Simulation summary

CaSnO3/PbTiO3 interface on SrHf0.25Ti0.75O3(001) / a dielectric-dependent hybrid with spin–orbit coupling / VBO (CaSnO3 − PbTiO3) -1.88 eV / theoretical band gap Eg of CaSnO3 5.00 eV / theoretical band gap Eg of PbTiO3 2.44 eV
CdSe/InP interface on CdS0.5625Se0.4375(110) / HSE06 with spin–orbit coupling / VBO (CdSe − InP) -0.324 eV / theoretical band gap Eg of CdSe 1.35 eV / theoretical band gap Eg of InP 1.17 eV
InGaAs (In fraction 0.8125)/In0.1875Al0.8125As0.5Sb0.5 interface on In0.75Al0.25As(001) / HSE06 with spin–orbit coupling / VBO (In0.8125Ga0.1875As − In0.1875Al0.8125As0.5Sb0.5) 0.0119 eV / theoretical band gap Eg of In0.8125Ga0.1875As 0.406 eV
SrGeO3/SrTiO3 interface on CaTiO3(001) / a dielectric-dependent hybrid with spin–orbit coupling / VBO (SrGeO3 − SrTiO3) -0.0845 eV / theoretical band gap Eg of SrGeO3 2.47 eV / theoretical band gap Eg of SrTiO3 3.65 eV
InGaAs (In fraction 0.25)/In0.25Al0.6875Ga0.0625As interface on In0.25Ga0.75As(001) / HSE06 with spin–orbit coupling / VBO (In0.25Ga0.75As − In0.25Al0.6875Ga0.0625As) 0.373 eV / theoretical band gap Eg of In0.25Ga0.75As 0.883 eV
β-Al0.5In0.25Ga1.25O3/β-AlIn0.25Ga0.75O3 interface on β-Ga2O3(001) / a dielectric-dependent hybrid with spin–orbit coupling (remark: this method failed a lab check: barrier for holes) / VBO (β-Al0.5In0.25Ga1.25O3 − β-AlIn0.25Ga0.75O3) 0.199 eV
PbTiO3/NaSbO3 interface on NdGaO3(001) / a dielectric-dependent hybrid with spin–orbit coupling / VBO (PbTiO3 − NaSbO3) 2.19 eV / theoretical band gap Eg of PbTiO3 2.31 eV / theoretical band gap Eg of NaSbO3 3.60 eV
GaN/InGaN (In fraction 0.25) interface on GaN(10−10) / HSE06 with spin–orbit coupling (remark: this method failed a lab check: barrier for holes) / VBO (GaN − In0.25Ga0.75N) -0.204 eV
CaSnO3/PbTiO3 on Sr0.5Pb0.5Sn0.5Ti0.5O3(001) / a dielectric-dependent hybrid with spin–orbit coupling / VBO (CaSnO3 − PbTiO3) -1.87 eV / theoretical band gap Eg of CaSnO3 4.83 eV / theoretical band gap Eg of PbTiO3 2.37 eV
β-Ga2O3/β-AlGaO3 interface on β-Ga2O3(001) / a dielectric-dependent hybrid with spin–orbit coupling (remark: this method failed a lab check: barrier for holes) / VBO (β-Ga2O3 − β-AlGaO3) 0.140 eV
GaN/AlN interface on Al0.5Ga0.5N(10−10) / HSE06 with spin–orbit coupling (remark: this method failed a lab check: barrier for holes) / VBO (GaN − AlN) 0.911 eV [observed: the interface of AlN with GaN: valence band offset = 0.7 eV (GaN's edge is the higher)]